DFT results

CaAg5F8 in I-4, no. 82, O_{F} (2-fold site), sublattice concentration 1/16 | GGA-PBEsol | N(E) within ~0.4 eV of E_F 0.378 states/eV per atom